{"compound": "Mg₂InSn₃", "space_group": "P4/mmm, no. 123", "method": "r2SCAN", "g(E_F) [per eV per atom]": 0.43}
{"compound": "Sr₄PbO₆", "space_group": "R3̄c, no. 167", "method": "r2SCAN", "conduction-band effective mass parallel to the ab plane [m_0]": 0.42, "m_e* along c [m_0]": 0.44}